{"formula": "amorphous In-Ga mixed oxide with a molar In-to-Ga ratio of 1:5", "case": "O atom (neighbours Ga at 1.91 Å (which has 5 O), In at 2.12 Å (6 O), In at 2.13 Å (5 O); 2.78 Å from the defect) at an O vacancy (charge 0; the missing O was bonded to 1 In and 2 Ga; nearest metals In at 1.5 Å, Ga at 1.8 Å, Ga at 2.5 Å, Ga at 3.4 Å and Ga at 3.7 Å)", "xc": "HSE06 ΔSCF on r2SCAN geometries", "remark": "not checked against measurements; a learned potential made the glass", "O 1s core-level binding energy shift relative to the O average in the defect-free film [eV]": -0.59}
{"formula": "non-crystalline InGaZnO4 formed by cooling at 3 kelvin per picosecond", "case": "O atom (neighbours Ga at 1.88 Å (which has 4 O), Ga at 1.94 Å (4 O), Zn at 2.18 Å (4 O), In at 2.31 Å (5 O); 2.68 Å from the defect) at an O vacancy (charge +2; the missing O was bonded to 1 In, 2 Ga and 1 Zn; nearest metals In at 2.2 Å, Zn at 2.4 Å, Ga at 2.5 Å, Ga at 2.8 Å and In at 3.1 Å)", "xc": "HSE06 ΔSCF on r2SCAN geometries", "remark": "not checked against measurements; a learned potential made the glass; without the cell's charged background, about 0.2 eV higher per unit of positive charge", "O 1s core-level binding energy shift relative to the O average in the defect-free film [eV]": 0.56}
{"formula": "baddeleyite (ZrO2)", "case": "La_Zr, charge -1, atom: O with 2 Zr at 1.98 to 2.10 Å and 1 La at 2.27 Å, 2.3 Å from the defect", "xc": "HSE06 ΔSCF on r2SCAN geometries", "remark": "such values missed their lab check", "O 1s core-level shift relative to the same site in the perfect crystal [eV]": -0.52, "O 1s BE shift referenced to the mean over O sites in the pristine host [eV]": -0.77}
{"formula": "0.25 ML O(fcc)/Ir(111)-(2×2)", "case": "O atom (bonded to Mo, and to Ir of the surface) of intact adsorbed MoO2Cl2, coverage 0.98 per nm²", "xc": "PBEsol ΔSCF on r2SCAN+rVV10 geometries", "remark": "not checked against measurements; a bond of the surface opens", "O 1s XPS chemical shift referenced to O bonded to Mo in the free MoO2Cl2 molecule after addition of the adsorbate-free surface's work function [eV]": -2.71}